First-principles data

zircon-type ScVO4 in I41/amd, Ca on Sc's site by r2SCAN, against HSE06's band edges -> donor depth below E$_{c}$ 3.51 eV, acceptor ionisation energy (E$_{A}$ − E$_{V}$) 0.65 eV, depth of the deepest CTL from the closest band edge 0.65 eV, defect emission peak energy 2.63 eV, classical capture barrier height in the configuration coordinate diagram 1.67 eV
Al2SiTe in I-42d, interstitial Rh by r2SCAN, against HSE06's band edges -> donor depth below E$_{c}$ 1.18 eV, acceptor ionisation energy (E$_{A}$ − E$_{V}$) 1.03 eV, depth of the deepest CTL from the closest band edge 0.56 eV
Cd$_{2}$MgS$_{3}$ in Cmc2$_{1}$, no. 36, missing S atom by r2SCAN, against HSE06's band edges -> donor depth below E$_{c}$ 1.42 eV, depth of the deepest CTL from the closest band edge 1.42 eV
O$_{3}$SnZr in R$\bar{3}$, no. 148, Co interstitial by r2SCAN+rVV10, against HSE06's band edges -> donor depth below E$_{c}$ 1.03 eV, acceptor ionisation energy (E$_{A}$ − E$_{V}$) 1.94 eV, depth of the deepest CTL from the closest band edge 1.03 eV
Sc2Se3 in Fddd, Sn on Se's site by r2SCAN, against HSE06's band edges -> donor depth below E$_{c}$ 0.61 eV, depth of the deepest CTL from the closest band edge 0.61 eV
orthorhombic N$_{4}$Zr$_{3}$, Zr-site Te by r2SCAN, against HSE06's band edges -> donor depth below E$_{c}$ 1.01 eV, depth of the deepest CTL from the closest band edge 0.97 eV
monoclinic O$_{2}$Zr, Zr-site Ta by r2SCAN, against HSE06's band edges -> donor depth below E$_{c}$ 0.90 eV, depth of the deepest CTL from the closest band edge 0.90 eV
Al$_{14}$O$_{33}$Sr$_{12}$ in I$\bar{4}$, no. 82, Al-site Mn by r2SCAN, against HSE06's band edges -> donor depth below E$_{c}$ 1.94 eV, acceptor ionisation energy (E$_{A}$ − E$_{V}$) 2.50 eV, depth of the deepest CTL from the closest band edge 0.89 eV
ordered In$_{0.125}$Ga$_{0.875}$As in F$\bar{4}$3m, no. 216, Ag interstitial by a hydrogen-like model (on r2SCAN's band mass) (remark: a hydrogen-like estimate) -> donor depth below E$_{c}$ 0.00 eV, depth of the deepest CTL from the closest band edge 0.00 eV
GaN, Ga-site Au by r2SCAN, against HSE06's band edges -> donor depth below E$_{c}$ 2.20 eV, acceptor ionisation energy (E$_{A}$ − E$_{V}$) 1.70 eV, depth of the deepest CTL from the closest band edge 1.50 eV
Ca$_{3}$O$_{8}$Ta$_{2}$ in I4$_{1}$/a, no. 88, Na interstitial by r2SCAN, against HSE06's band edges -> donor depth below E$_{c}$ 1.07 eV, depth of the deepest CTL from the closest band edge 1.07 eV
fergusonite LuNbO$_{4}$, Ga interstitial by r2SCAN, against HSE06's band edges -> donor depth below E$_{c}$ 0.90 eV, acceptor ionisation energy (E$_{A}$ − E$_{V}$) 4.57 eV, depth of the deepest CTL from the closest band edge 1.57 eV
chalcopyrite GeMgP$_{2}$, Mg-site Ag by r2SCAN, against HSE06's band edges -> donor depth below E$_{c}$ 1.90 eV, acceptor ionisation energy (E$_{A}$ − E$_{V}$) 0.73 eV, depth of the deepest CTL from the closest band edge 0.73 eV, defect emission peak energy 1.25 eV, classical capture barrier height in the configuration coordinate diagram 2.90 eV
ordered MgSe$_{0.5}$S$_{0.5}$ in P$\bar{4}$m2, no. 115, Ni interstitial by r2SCAN, against HSE06's band edges -> donor depth below E$_{c}$ 1.47 eV, depth of the deepest CTL from the closest band edge 1.47 eV
Mg$_{2}$O$_{4}$Zr in C2/m, no. 12, Cu interstitial by r2SCAN, against HSE06's band edges -> donor depth below E$_{c}$ 1.08 eV, depth of the deepest CTL from the closest band edge 2.54 eV, acceptor ionisation energy (E$_{A}$ − E$_{V}$) 4.49 eV
6H-CSi in P6$_{3}$mc, no. 186, Si-site Ru by r2SCAN, against HSE06's band edges -> donor depth below E$_{c}$ 1.97 eV, acceptor ionisation energy (E$_{A}$ − E$_{V}$) 2.76 eV, depth of the deepest CTL from the closest band edge 0.94 eV
In4GeS4 in Pa-3, Mg on Ge's site by r2SCAN, against HSE06's band edges -> donor depth below E$_{c}$ 1.28 eV, acceptor ionisation energy (E$_{A}$ − E$_{V}$) 0.73 eV, depth of the deepest CTL from the closest band edge 0.73 eV
layered perovskite O$_{4}$Sr$_{2}$Ti, Sr-site K by r2SCAN, against HSE06's band edges -> donor depth below E$_{c}$ 2.88 eV, acceptor ionisation energy (E$_{A}$ − E$_{V}$) 0.66 eV, depth of the deepest CTL from the closest band edge 0.66 eV
Cu$_{2}$HgS$_{2}$SiTe$_{2}$ in C2, no. 5, F interstitial by r2SCAN, against HSE06's band edges -> donor depth below E$_{c}$ 0.67 eV, acceptor ionisation energy (E$_{A}$ − E$_{V}$) 0.34 eV, depth of the deepest CTL from the closest band edge 0.34 eV
Pb5Zr3Ti2O15 in Cm, Fe on Ti's site by r2SCAN, against HSE06's band edges -> donor depth below E$_{c}$ 2.83 eV, acceptor ionisation energy (E$_{A}$ − E$_{V}$) 1.06 eV, depth of the deepest CTL from the closest band edge 1.07 eV, defect emission peak energy 2.03 eV, classical capture barrier height in the configuration coordinate diagram 1.36 eV
Al$_{4}$GeO$_{8}$ in C2/m, no. 12, Na interstitial by r2SCAN, against HSE06's band edges -> donor depth below E$_{c}$ 1.07 eV, depth of the deepest CTL from the closest band edge 1.07 eV
ordered Mg$_{0.5}$Zn$_{0.5}$Se in Pmn2$_{1}$, no. 31, Se-site Si by r2SCAN+rVV10, against HSE06's band edges -> donor depth below E$_{c}$ 2.03 eV
Cu$_{2}$S$_{2}$SiTe$_{2}$Zn in C2, no. 5, Si-site Co by r2SCAN, against HSE06's band edges -> donor depth below E$_{c}$ 1.39 eV, acceptor ionisation energy (E$_{A}$ − E$_{V}$) 0.39 eV, depth of the deepest CTL from the closest band edge 0.71 eV
BeGe$_{2}$N$_{4}$Zn in I$\bar{4}$, no. 82, Ge-site W by r2SCAN, against HSE06's band edges -> donor depth below E$_{c}$ 1.09 eV, depth of the deepest CTL from the closest band edge 1.77 eV
CaMg$_{2}$P$_{2}$ in P$\bar{3}$m1, no. 164, H interstitial by r2SCAN, against HSE06's band edges -> donor depth below E$_{c}$ 0.89 eV, depth of the deepest CTL from the closest band edge 0.89 eV, acceptor ionisation energy (E$_{A}$ − E$_{V}$) 1.20 eV, ΔE$_{form}$(H_i, q = +1) at the VBM 0.64 eV
β-Ga$_{2}$O$_{3}$, Ga-site Cr by r2SCAN, against HSE06's band edges -> donor depth below E$_{c}$ 2.51 eV, defect emission peak energy 1.68 eV, classical capture barrier height in the configuration coordinate diagram 0.86 eV
ordered CdTe$_{0.2}$Se$_{0.8}$ in P3m1, no. 156, Zn interstitial by a hydrogen-like model (on r2SCAN+rVV10's band mass) (remark: a hydrogen-like estimate) -> donor depth below E$_{c}$ 0.02 eV, depth of the deepest CTL from the closest band edge 0.07 eV
B$_{3}$Si in Imma, no. 74, B-site Ni by r2SCAN, against HSE06's band edges -> donor depth below E$_{c}$ 1.24 eV, acceptor ionisation energy (E$_{A}$ − E$_{V}$) 1.39 eV, depth of the deepest CTL from the closest band edge 0.94 eV
AlS in R3m, no. 160, Ag interstitial by r2SCAN+rVV10, against HSE06's band edges -> donor depth below E$_{c}$ 0.21 eV, acceptor ionisation energy (E$_{A}$ − E$_{V}$) 2.01 eV, depth of the deepest CTL from the closest band edge 0.21 eV
AgCuHgSe$_{4}$Si in I$\bar{4}$, no. 82, F interstitial by r2SCAN, against HSE06's band edges -> donor depth below E$_{c}$ 0.40 eV, acceptor ionisation energy (E$_{A}$ − E$_{V}$) 0.45 eV, depth of the deepest CTL from the closest band edge 0.40 eV
CuGaSeTe in I2$_{1}$2$_{1}$2$_{1}$, no. 24, Cu-site Mo by r2SCAN+rVV10, against HSE06's band edges -> donor depth below E$_{c}$ 0.17 eV, acceptor ionisation energy (E$_{A}$ − E$_{V}$) 1.09 eV, depth of the deepest CTL from the closest band edge 0.48 eV, defect emission peak energy 0.64 eV, classical capture barrier height in the configuration coordinate diagram 1.07 eV
Al$_{2}$O$_{5}$Sn in Cmcm, no. 63, Sn-site Co by r2SCAN, against HSE06's band edges -> donor depth below E$_{c}$ 3.84 eV, acceptor ionisation energy (E$_{A}$ − E$_{V}$) 2.14 eV, depth of the deepest CTL from the closest band edge 2.14 eV